Calculated properties

Within HSE (32% exact exchange) with Kumagai-Oba charge correction, the C defect in Al15Ga33N48 (+2% strain) is found to have a depth of the (+/−) level of 0.318 eV and an effective correlation energy U of 0.921 eV.